crystal, space group, system, method, remark, result
monoclinic HfO2, P21/c, "Hg on Hf's site, charge -1, spin 1/2, about C1 symmetry, nucleus: Hg with 6 O at 2.12 to 2.40 Å, part of the defect, 2.21 Å from the atom with the most spin", HSE, -, net spin within the atom's Voronoi cell 0.194 electrons; s-orbital spin population in the atom's PAW sphere -0.026 electrons; N_p↑ − N_p↓ in the atom's PAW sphere -0.013 electrons; d-projected spin magnetization within the atom's PAW sphere 0.216 electrons
Ti₂N (titanium nitride), "P4₂/mnm, No. 136", "Ga diffusing by the vacancy mechanism, occupying the Ti lattice site, associated with a missing Ti atom", r²SCAN, -, magnetic moment of Ga in the lowest-energy state 0 μB; ΔV_rel (ground state) -1.1 Å3; shortest Ga–N interatomic distance in the most stable configuration 2.16 Å
WC (tungsten carbide), "P6̄m2, No. 187", "self-supporting film (orientation (0001), thickness 0.71 nm), 5 atomic planes, W termination on each side, ordered F adsorption on the top surface at 6.8 atoms nm⁻², [112̄0] transport at 300 K", PBEsol + non-self-consistent spin-orbit coupling on rescaled r²SCAN geometries, not checked against measurements, "conductance per unit width in the ballistic limit 5.01 G₀/nm; Sharvin conductance per unit cross section G_Sh/A 0.550 ×10¹⁵ S/m²; conductance per unit cross section relative to bulk in the ballistic limit 1.84; conductivity ratio σ/σ_bulk assuming equal, constant relaxation times 1.50; ballistic conductance ratio G/G_clean (same crystallographic direction) 0.821"
4H-SiC, P63mc, "vacancy of Si next to interstitial O, on the hexagonal site of Si, net spin 0 μB at charge 0 and 1 μB at charge -1", HISS, "the same atoms are lower as another defect; the spin is unsure; may be a broken-symmetry spin state; from an extrapolated curve; such barriers missed their lab check, and real ones can be far lower", "height of the crossing point above the initial-state minimum in the configuration coordinate diagram, hole capture at q = -1 2.36 eV"
adlayer of RhCp on Rh(100), -, supercell area of 1.16 nm², optB88-vdW//rev-vdW-DF2, not checked against measurements; at best metastable in rev-vdW-DF2; lies above a mixture of thinner and denser layers in rev-vdW-DF2, "average formation energy per adsorbed species at 4.3 per square nanometre, referred to solid rhodium and the gases CH₄ and H₂ 5.13 eV"
α-GaN, -, "nearest-neighbor Zn_Ga–Zn_Ga pair, charge -1, spin 1/2, about Cs symmetry, nucleus: Ga with 4 N at 1.93 to 1.95 Å, 1.93 Å from the atom with the most spin", r²SCAN on HSE06 geometries, the isotropic part lacks core polarization; in a test radical the isotropic part was over 25% off the all-electron value, Fermi contact term for ⁶⁹Ga -75.5 MHz; dipolar hyperfine coupling T(⁶⁹Ga) (A∥ = A_iso + 2T) -1.89 MHz
OH-terminated anatase TiO₂(001) (4.7 terminal OH nm⁻²), -, "O atom (bonded to H and C; accepting an H bond from O, donating 2 H bonds to O) of intact adsorbed acetylacetone (enol), adsorbate coverage of 0.78 per nm²", r²SCAN on r²SCAN+rVV10 geometries, the real surface's full reconstruction is left out, "O Bader charge (ground state) -1.23 e; QTAIM charge of O in the presence of the core hole, including the hole's charge -0.74 e; ΔN_Bader of the adsorbate (core-hole state minus ground state, overestimates charge transfer) 0.11"
interstitial Cu near the interface of HfO2/SiO2 on Si(001) (model 2), -, "2.4 Å into the amorphous SiO2 from interface 3, the second interface of SiO2 with HfO2, bonded to 2 O at charge +1, Fermi level at the VBM of Si, against fcc Cu", HSE, one site in one model; a hybrid's energy for a metal is a doubtful reference; not checked against measurements, "ΔE_f, charge state +1 1.20 eV"